Formula; Space group; System; Theory; Result
Pt2GeSi2; No. 139; -; PBEsol; density of states within about 0.2 eV of the Fermi level 0.255 states/eV per atom
Mn2CoNi; No. 123; -; PBEsol; "density of states within about 0.2 eV of the Fermi level 0.883 states/eV per atom; mean Fermi velocity 2.487 10⁵ m/s; spin polarisation near the Fermi level 43.95 %; largest spin moment on one atom 3.181 μB"
W3RuN4; No. 156; -; rSCAN; density of states within about 0.2 eV of the Fermi level 0.602 states/eV per atom
CoVS2Se2; No. 187; -; PBE+D3(BJ); "density of states within about 0.2 eV of the Fermi level 0.558 states/eV per atom; spin polarisation near the Fermi level -25.57 %; largest spin moment on one atom 0.718 μB"
ZrMoTe8; No. 89; -; PBEsol; density of states within about 0.2 eV of the Fermi level 0.285 states/eV per atom
CsCuCl3; No. 194; -; PBEsol; density of states within about 0.2 eV of the Fermi level 1.086 states/eV per atom
Nb4C2PS; No. 187; -; PBE; density of states within about 0.2 eV of the Fermi level 0.426 states/eV per atom
LaGa2; No. 191; in the unit cell of LaCu2; RPBE; "density of states within about 0.2 eV of the Fermi level 0.600 states/eV per atom; mean Fermi velocity 4.579 10⁵ m/s"
HfW2MoN4; No. 187; uniaxially strained by +1.5% along [0001], zero transverse strain; PBEsol; "density of states within about 0.2 eV of the Fermi level 0.379 states/eV per atom; energy relative to the unstrained cell 4.817 meV/atom; uniaxial stress, positive in tension 10.37 GPa"
hcp Ru; -; (10-10) in-plane biaxial strain of +1.5%; LDA; "density of states within about 0.2 eV of the Fermi level 0.845 states/eV per atom; mean Fermi velocity 6.281 10⁵ m/s"
ordered Hf0.5Zr0.5C; No. 123; -4.5% [100] uniaxial strain; PBE; "density of states within about 0.2 eV of the Fermi level 0.136 states/eV per atom; energy relative to the unstrained cell 35.98 meV/atom; uniaxial stress, positive in tension -20.19 GPa"
AgAl3; P-6m2; -; PBE; "density of states within about 0.2 eV of the Fermi level 0.322 states/eV per atom; mean Fermi velocity 10.68 10⁵ m/s; Drude plasma energy (mean over directions) 8.795 eV; Drude plasma energy (in the basal plane) 8.725 eV; Drude plasma energy (along c) 8.934 eV; resistivity times mean free path, ρλ (mean over directions) 8.108 10⁻¹⁶ Ω m²"